First-principles data

With r2SCAN+rVV10, we obtain for amorphous Ge30Ga25Sn25W20 oxide (remark: a learned potential made the glass) a material density of 5.210 g/cm3, a Young's modulus of 68.3 GPa, an average cation coordination number of 4.89, an average bond length of 1.898 Å and a ΔE_form of -1.87 eV atom⁻¹.